crystal, symmetry, functional, remark, E_f [eV atom⁻¹]
PtSbS, P213, BEEF-vdW, -, -0.40
CrPt6Sn, P4/mmm, LDA, doubtful: it includes the strain energy of another functional's geometry, -0.24
AuPSe2, Pm, r2SCAN+D3(BJ), -, -0.04
TiVCr2N4, P2/m, MACE-MPA-0 (machine-learned potential), -, -0.92
Rb4HgP2, R-3m, vdW-DF-cx, -, -0.49
YTi2Ir2, I4/mmm, GAM, doubtful: it includes the strain energy of another functional's geometry, -0.32
Ga5Al2As4Sb3, R3m, r2SCAN, -, -0.35
LaY5As6, C2/m, r2SCAN, -, -1.83